Simulation summary

At the HSE06 level, Se substituting for Te (next to 2 Cd and 2 Hg) in monoclinic Cd4HgS3Te2 [Cm] (1 of 6 replaced) shows a theoretical largest energy gap near the Fermi level of 1.042 eV and a theoretical HOMO-LUMO energy gap ΔEHL of 1.042 eV.